Crystal; Symmetry; System; Theory; Remark; Surface energy σ [J/m^2]
GeSiC; P3m1; (11-20) surface, 8.3 Å film; DFT (PBE); doubtful: it includes the strain energy of another functional's geometry; 0.88
2H-AlN (10-10) surface; -; slab thickness = 8.1 Å; r2SCAN+D3(BJ); doubtful: it includes the strain energy of another functional's geometry; 2.66
AlH₃ (11-20) surface; R-3c; slab thickness = 11.2 Å; revPBE+D3(BJ); doubtful: it includes the strain energy of another functional's geometry; 0.85
LuRu₂Si₂ (100) surface; I4/mmm; slab thickness = 8.3 Å; DFT (PBE); -; 2.20
ordered CdSe₀.₅Te₀.₅ (11-20) surface; P3m1; slab thickness = 4.5 Å; DFT (PBE); -; 0.16
Ba₂HfO₄ (001) surface; I4/mmm; slab thickness = 20.3 Å; SevenNet-l3i5 (machine-learned potential); -; 0.46
MnP-type NiSi (001) surface; -; slab thickness = 5.6 Å; r2SCAN meta-GGA; doubtful: it includes the strain energy of another functional's geometry; 2.01
NaAg₂SbS₄ (100) surface; I-42m; slab thickness = 6.1 Å; DFT-LDA; -; 0.42
B2 ZrRu (110) surface; Pm-3m; slab thickness = 4.6 Å; DFT (PBE); doubtful: it includes the strain energy of another functional's geometry; 1.91
ThSi2-type BaGe₂ (110) surface; -; slab thickness = 8.3 Å; DFT (PBEsol); -; 0.62
MnSn₂ (101) surface; I4/mcm; slab thickness = 6.2 Å; DFT-LDA; doubtful: it includes the strain energy of another functional's geometry; 1.12
Ca₄ZnO₅ (110) surface; I4/m; slab thickness = 5.3 Å; PET-MAD-S 1.6 (machine-learned potential); -; 1.32
TaTiSi2; Cmmm; (100) surface, 8.9 Å film; revPBE; doubtful: it includes the strain energy of another functional's geometry; 1.82
R-MnO₂ (001) surface; -; slab thickness = 9.2 Å; DFT (PBEsol); not the ground state; 0.71
Ga2PSb; Pmn21; (100) surface, 8.3 Å film; SevenNet-l3i5 (machine-learned potential); -; 0.43
ThGe₂ (001) surface; Cmcm; slab thickness = 7.9 Å; DFT (PBEsol); -; 1.11